Computed values

According to vdW-DF3-opt2, 2H-NiBaO3 (P6_3/mmc, no. 194) (+2% biaxial strain in the (11-20) plane) has a theoretical Eg of 1.1 eV.
According to r2SCAN+rVV10, OsS2Br12 (C2/m) (at 1.5 GPa) has a theoretical Eg of 0.4 eV.